DFT results

Task: estimate the r2SCAN on HSE06 geometries result for Hf-site Fe in hafnon (hafnium silicate) (spin-2 defect with charge -2, near-D2d geometry).
Answer: total net spin on iron atoms 3.73 electrons, total net spin on hafnium atoms 0.01 electrons, total net spin on oxygen atoms 0.25 electrons and total net spin on silicon atoms 0.01 electrons